Calculated properties

With HSE06, with r2SCAN's spin-orbit correction, we obtain for wurtzite-stannite Cu2HgGeS4 a calculated bandgap of the photodiode absorber of 1.22 eV.
With HSE06, with r2SCAN's spin-orbit correction, we obtain for BaZn2(BO3)2 [P2_12_12_1, no. 19] a calculated bandgap of the photodiode absorber of 5.20 eV.